Computed values

crystal  case  theory  remark  result
step H2O* + F* → HF* + OH* on Rh(111) with a preadsorbed F coverage of 11.9 nm⁻²  surface cell area 1.01 nm²  RPBE//rev-vdW-DF2  the barrier may be too low, as DFT didn't follow the whole path; it binds differently on the clean surface  change in apparent activation energy relative to the clean surface, both measured from the gas phase 1.64 eV
non-crystalline In–Ga–Zn oxide with [In]:[Ga]:[Zn] = 2:1:2  O atom (of those within 4 Å) whose 1s level changes most at an O vacancy (charge +2)  HSE06 on r2SCAN geometries  such values missed their lab check; a learned potential made the glass; some sites include a lasting rearrangement of the glass  mean abs(C_Q) of ¹⁷O over 31 sites 3.80 MHz; smallest absolute ¹⁷O quadrupole coupling constant C_Q among 31 sites 1.72 MHz; highest absolute value of C_Q(¹⁷O) across 31 sites 6.45 MHz; standard deviation (1σ) of the magnitude of the ¹⁷O quadrupolar coupling constant C_Q over 31 sites 1.47 MHz; mean absolute nuclear quadrupole coupling constant C_Q of oxygen-17 across the 3 sites bonded to 2 indium and 1 gallium neighbours 3.95 MHz; mean abs(C_Q) of ¹⁷O over 5 sites coordinated by 2 In, 1 Ga and 1 Zn 2.94 MHz
amorphous In-Zn mixed oxide with a molar In-to-Zn ratio of 5:1  O atom (bonded to 3 In and 1 Zn; 3.41 Å from the defect) at an O vacancy (charge 0; the missing O was bonded to 3 In; nearest metals In at 1.5 Å, In at 1.9 Å, In at 2.7 Å, In at 2.8 Å and Zn at 2.9 Å)  HSE06 on r2SCAN geometries  such values missed their lab check; a learned potential made the glass  ¹⁷O QCC (C_Q) 2.39 MHz
bare Cu(110)  surface Cu atom (bonded to 7 Cu, and to Si of the adsorbate; level with the adsorbate-free surface's top heavy atom) beside the adsorbed product of the step SiH4 → SiH3* + H*, coverage 0.93 per nm²  r2SCAN ΔSCF on r2SCAN+rVV10 geometries  its lab check passed, but had no case like this; the product may have lower forms  EB(Cu 2p3/2) (EF = 0, calibrated to one experimental line) 932.59 eV; Cu 2p3/2 relative binding energy (substrate line set to zero) -0.21 eV; initial-state contribution to the substrate-referenced copper 2p3/2 binding-energy shift -0.49 eV; final-state (screening) contribution to the Cu 2p3/2 binding energy shift from the substrate line 0.28 eV